Simulation summary

[HSE06 at r²SCAN's lattice] C-type yttrium oxide, N-N pair (N_O–N_O), charge state +2, C2 symmetry: bond length N-N (at the defect) = 1.267 Å
[BEEF-vdW on rescaled rev-vdW-DF2 geometries] diffusion of subsurface N toward the stepped Rh(211) surface, N coverage 5.6 atoms/nm² (4 per cell), most weakly bound atom moving from its most stable subsurface site (depth ≤ 2.15 Å) to its most stable surface site, the rest staying adsorbed (remark: not checked against measurements): overall barrier (without zero-point energy) = 0.25 eV
[HSE06 ΔSCF on r²SCAN geometries] cubic diamond (carbon), Si-Be pair (Si_C–Be_C), charge 0, atom: C with 3 C at 1.52 to 1.54 Å and 1 Si at 1.80 Å, 1.8 Å from the defect (remark: such values missed their lab check; one k-point can split like atoms by about 0.3 eV): core-level C 1s binding-energy shift (relative to the perfect crystal) = -1.39 eV
[TASK on r²SCAN geometries] InAlP2 (P-4m2) with Zn on 6.25% of the In sites (6.8×10²⁰ cm⁻³), ordered alloy, periodic array of neutral dopants, at the undoped r2SCAN lattice, no spin-orbit coupling (remark: the same calculation in HSE06 missed its lab check): optical effective mass (undoped host with as many holes in jellium) = 0.651 m_e, unscreened plasma energy (undoped host with as many holes in jellium) = 1.20 eV
[r²SCAN+rVV10] a bilayer of MoSiGeN4 (N-Ge-N-Mo-N-Si-N from the bottom) on WSi2N4 midway between AbBcBbA BaAcAaB and AbBcBbA CbBaBbC stacking, sites lettered from the bottom, anions in capitals, strained to a common lattice (remark: not checked against measurements): energy relative to AbBcBbA BaAcAaB stacking = 33.90 meV per unit cell, interlayer spacing between the facing atomic planes = 3.020 Å, electrostatic potential step (vacuum above minus below) = 579.6 mV
[HSE06 on r²SCAN geometries] amorphous ternary oxide containing indium and zinc in a mole ratio of 1 to 2, Zn atom (bonded to 5 O; 3.28 Å from the defect) at an O vacancy holding one H (charge +1; as H on metal; the missing O was bonded to 4 Zn; nearest metals Zn at 1.9 Å, Zn at 1.9 Å, Zn at 2.4 Å, Zn at 3.1 Å and Zn at 3.2 Å) (remark: such values missed their lab check; a learned potential made the glass): quadrupole coupling C_Q of ⁶⁷Zn = 13.7 MHz
[CCSD(T)//ωB97X-D3(BJ)] the gas-phase oxidative addition Rh(EtCp) + HF → RhH(EtCp)F (remark: the same calculation in ωB97M-V missed its lab check on transition metals' reaction enthalpies): reaction enthalpy at 298 K = -138.6 kJ/mol
[r²SCAN+rVV10] freestanding Hf0.5Zr0.5O2 membrane with (001) faces and 6 cation layers, derived from the antipolar orthorhombic Pbca polymorph, indexed on a 10.0 × 5.2 × 5.1 Å cell, Hf and Zr in alternate planes, bare, doped with 1 Ti for Hf per 53 Å² cell, dopants in the middle layers (remark: not checked against measurements; the k-mesh can miss a band edge): ionisation energy (mean of both faces) = 7.06 eV, electron affinity (mean of both faces) = 3.92 eV, calculated band gap (counting any surface states) = 3.15 eV
[r2SCAN] cadmium-doped wurtzite ZnO (8.33% of cation sites), (0001) film, biaxial strain ε = -2%, one quasi-random cation arrangement in a Zn44Cd4O48 cell (remark: the same calculation in HSE06 missed its lab check): calculated band gap (counting any defect levels) = 1.05 eV
[ωB97M-V/C-PCM//B3LYP-D4] silicon cluster Si(SiH3)(OH)2-H: Si-H cleavage by aqueous OH⁻ with N(CH3)4⁺, microsolvated by 3 additional H2O, c(preassociated etchant) = 1 mol/L, associative path (remark: this method missed its lab check): Gibbs energy barrier at 25 °C (largest rise from the reactants or any minimum reached first) = 43.9 kJ/mol, log10 of the Eyring rate per bond in s⁻¹ (25 °C, 1 mol/L of preassociated etchant) = 5.1
[r2SCAN] polar orthorhombic Hf0.5Zr0.5O2 whose cation sites are 6.25% La and 3.12% Ce, with 1.56% of the O sites vacant to compensate, 0 GPa, one Zr15Hf14La2CeO63 quasirandom supercell, spatially uniform +P to −P switching, tetragonal pathway (remark: not checked against measurements; the tetragonal structure is distorted): switching barrier = 48.6 meV per formula unit, energy of the reversed state relative to the start, with the dopants left in place = 32.6 meV per formula unit, spontaneous polarization (half the charge switched along c) = 43.5 μC/cm²
[r2SCAN] AlN(0001):NH2(0.75 ML)+NH3(0.25 ML) on top Al atoms, recoil ejection of H from the surface, H recoil perpendicular to and away from the surface, outermost site, 1 H–N surface bond, cell area 1.00 nm², 0 K (remark: not checked against measurements): frozen-atom removal energy (to take neutral H far away with every atom frozen) = 4.96 eV
[PBEsol on r²SCAN+rVV10 geometries] a shorted capacitor of polar (Pca21) Hf0.5Zr0.5O2 (001) between O-ended IrO2(100) electrodes, 8 cation planes thick, ordered alloy, rutile IrO2 strained to fit the film, abrupt single-domain model, polarization counted from cubic fluorite, with 1/2 O added for each outermost cation at its top interface, polarized toward the top interface, reached by spontaneous reversal from the opposite polarity (remark: not checked against measurements): out-of-plane electric field in the film (negative if it opposes the polarization) = -5.2 MV/cm
[PBEsol] tetragonal P42/nmc ZrO2, coherent with the (101) plane of the polar phase at -3% biaxial strain, in its own most stable orientation (remark: the same calculation in r2SCAN+rVV10 missed its lab check): energy relative to the polar Pca21 film = 17.3 meV per formula unit
[PBEsol on HSE06 geometries] monoclinic hafnium oxide, vacancy-Sr pair (V_O–Sr_Hf), charge +1, spin 1/2, on the O site with 3 Hf at a mean 2.08 Å, about C1 symmetry, nucleus: Sr with 7 O at 2.29 to 3.08 Å, part of the defect, 2.34 Å from the atom with the most spin (remark: this charge is never the stable one; the sign means little, as η is near 1): quadrupole coupling eQVzz/h of ⁸⁷Sr = 122 MHz
[r2SCAN] amorphous ternary oxide containing indium and zinc in a mole ratio of 2 to 1, H that isn't a hydroxyl's at an O vacancy holding one H (charge 0; with one electron trapped on metals) (remark: not checked against measurements; a learned potential made the glass; such forms are almost never the stable ones; most sites may ionize in a larger cell; some sites aren't minima in HSE06; some sites ionize in HSE06; some sites have a separate and much higher structure than the next lower charge's): isotropic ¹H hyperfine coupling (mean over 11 sites) = 87 MHz, isotropic ¹H hyperfine coupling (lowest of 11 sites) = 30 MHz, isotropic ¹H hyperfine coupling (highest of 11 sites) = 229 MHz, scatter (1σ) of the isotropic ¹H hyperfine coupling (over 11 sites) = 69 MHz, isotropic ¹H hyperfine coupling (mean over the 4 sites where it's bonded to 2 In) = 120 MHz, isotropic ¹H hyperfine coupling (mean over the 3 sites where it's bonded to 1 In and 2 Zn) = 47 MHz
[PBE0-D3(BJ)//ωB97X-D3(BJ)] gaseous La(iPr-fmd)3, name: tris(N,N'-diisopropylformamidinato)lanthanum (remark: not checked against measurements): vertical ionization energy = 6.79 eV, adiabatic ionization energy = 6.61 eV
[r2SCAN] nickel monoaluminide (NiAl) (Pm-3m), defect complex of Ti_Al with off-centre O_Ni, CsCl prototype, 108-site cell, d_pair = 3.24 Å, d_sites = 2.48 Å, no host atom neighboring both defects, O adjacent to 4 Al + 1 Ni: shortest O-Al distance = 1.97 Å, displacement of O off the lattice site = 1.16 Å
[r²SCAN-D4/SMD//B3LYP-D4] the aqueous cleavage of the Si-B bond of SiH2(OH)-BH3⁻ (a cluster model of boron-doped silicon) by HF2⁻ with NH4⁺, 3 further explicit waters, etchant at 1 mol/L, its parts already together, direct path with no adduct (remark: this method missed its lab check; no saddle was found, so a constrained structure stands in for it): Gibbs energy of the second transition state relative to the separated reactants (Si-F forms and Si-B breaks, 25 °C) = 43.7 kJ/mol
[r2SCAN] an extra Ti atom in amorphous Cu50Zr50, relaxed from the largest voids, mean over sites (remark: a learned potential made the glass): Bader charge of Ti (at the easiest hop's saddle) = 0.55 e, Bader volume of Ti (at the easiest hop's saddle) = 14.9 Å³, magnetic moment of Ti (at the easiest hop's saddle) = 0.4 μB, distance from Ti to its nearest atom (at the easiest hop's saddle) = 2.43 Å
[HSE06 on r²SCAN geometries] amorphous In-Ga-Zn oxide (In:Ga:Zn = 1:2:1), O atom (bonded to 1 In and 3 Zn; 2.92 Å from the defect) at an O vacancy holding two H (charge 0; as two H on metals; the missing O was bonded to 2 In, 1 Ga and 1 Zn; nearest metals Zn at 2.1 Å, In at 2.2 Å, Ga at 2.3 Å, In at 2.4 Å and In at 3.3 Å) (remark: such values missed their lab check; a learned potential made the glass): quadrupole coupling C_Q of ¹⁷O = -2.00 MHz
[optB88-vdW on rev-vdW-DF2 geometries] Ru(10-10) (clean surface), ordered monolayer of the amine C6H7N (R-NH2 → RNH2*, R = phenyl), surface density 3.49 molecules per nm², 2 in each cell (remark: this kind of calculation missed its lab check; such changes were mostly too negative; noisy by about 0.05 eV; a ring has leant over, and binds through its carbons): change in work function on coating = -1.99 eV
[collision-limit rate theory on r²SCAN-D4//ωB97X-D3(BJ)] homogeneous gas reaction Al(CH3)3 + Br → Al(CH2)(CH3)2 + HBr (abstraction by Br) (remark: no saddle was found, and the real rate may be far lower; the pair may be trapped as a complex): log10 of an upper bound on the rate constant in cm³ molecule⁻¹ s⁻¹ (100 °C, high-pressure limit) = -11.8, log10 of an upper bound on the rate constant in cm³ molecule⁻¹ s⁻¹ (200 °C, high-pressure limit) = -10.8, log10 of an upper bound on the rate constant in cm³ molecule⁻¹ s⁻¹ (300 °C, high-pressure limit) = -10.2, log10 of an upper bound on the rate constant in cm³ molecule⁻¹ s⁻¹ (400 °C, high-pressure limit) = -9.8
[r2SCAN] amorphous ternary oxide containing indium and gallium in a mole ratio of 1 to 2, Ga atom (bonded to 4 O; 2.75 Å from the defect) at interstitial H (charge -1; as H on metal; nearest metals Ga at 1.6 Å, In at 2.1 Å, Ga at 2.8 Å, Ga at 2.8 Å and Ga at 2.8 Å) (remark: such values missed their lab check; a learned potential made the glass; usually not the lowest form at this charge): quadrupole coupling C_Q of ⁷¹Ga = 25.7 MHz, field-gradient asymmetry η = 0.07
[rev-vdW-DF2] an adlayer of CN on Al/Ru-terminated RuAl(110), 1.01 nm² cell (remark: not checked against measurements; at best metastable in rev-vdW-DF2; a forced packing, past saturation): mean formation energy per adsorbate (13.8 per nm², against CH4(g), NH3(g) and H2(g)) = 3.33 eV
[r²SCAN ΔSCF] gallium nitride (GaN), Si-In pair (Si_Ga–In_Ga), charge +1, atom: Si with 4 N at 1.76 to 1.79 Å, part of the defect (remark: such values missed their lab check; the frozen core may make Si's shifts 10 to 20% too large): core-level Si 2p binding-energy shift (relative to Si on Ga's site at charge +1) = -0.06 eV, initial-state part of the Si 2p shift (relative to Si on Ga's site at charge +1) = -0.06 eV, final-state (screening) part of the Si 2p shift (relative to Si on Ga's site at charge +1) = 0.00 eV
[optB88-vdW on rev-vdW-DF2 geometries] bare MgO(100), ordered monolayer of the carboxylic acid C9H18O2 (R-COOH → RCOO* + H*, R = octyl, H* on a surface anion), 3.79 molecules per nm², 1 per cell (remark: this kind of calculation missed its lab check; such changes were mostly too negative): change in work function on coating (the step in the vacuum level, with no band bending) = 0.89 eV
[PBEsol] bare (111)-oriented Ir, band of the antisymmetric Ru-C stretch of CH bonded to two C and Ru (mixed with the skeletal bend at CH bonded to two C and Ru; the higher in wavenumber of 2 such; 3 modes per cell) at the reacting site after the step Ru(EtCp)2 → C14H17Ru* + H* (Ru(EtCp)2 dissociates at a C-H bond of an ethyl's CH3), cell covering 1.0 square nanometres (remark: not checked against measurements; the product may have lower forms): infrared intensity (per cell, field normal to the surface) = 9.8 km/mol
[optB88-vdW//rev-vdW-DF2] the reaction TiBr* → Ti* + Br* on Al-terminated Al3Ti(110) precovered with 5.7 Al(CH3) per nm², 1.4 nm² cell (remark: the same calculation in rev-vdW-DF2 missed its lab check on clean surfaces' barriers; the layer rearranges into a lower form than its reference; an adsorbed state may be short-lived; the layer has a lower arrangement that the search missed; the barrier may be too high, as the path starts above the reactants' lowest state; the saddle has no imaginary mode on a rigid slab; counts from the reactant's rearranged layer; the top may be too high, as its layer is in a higher form than the reactant's; the search may have missed a lower arrangement of the layer): reverse activation barrier from the separately adsorbed products = 0.86 eV
[RPBE on r²SCAN geometries] OsAl (Pm-3m), Pd incorporated on the Al sublattice, rich limits from the elemental reference phases or the onset of spontaneous vacancy formation, neglecting secondary compound phases (remark: not checked against measurements): solution energy (Os-rich, Pd from bulk Pd) = 1.31 eV, solution energy (Al-rich, Pd from bulk Pd) = 2.04 eV
[r²SCAN + T-matrix] alpha-Al2O3 (R-3c), Se on O's site, neutral (remark: not checked against measurements): lowest resonant phonon-scattering frequency (sharp or broad, from the scattering phase shifts) = 4.1 THz
[r2SCAN] molybdenum monocarbide (MoC) (P-6m2), Os incorporated on the Mo sublattice (remark: not checked against measurements): solution energy (against bulk Os and bulk Mo) = 0.82 eV